{"formula": "post-perovskite sodium zinc fluoride", "xc": "r2SCAN", "Na-projected mean phonon frequency [cm-1]": 185, "Zn-projected mean phonon frequency [cm-1]": 192, "F-projected mean phonon frequency [cm-1]": 276}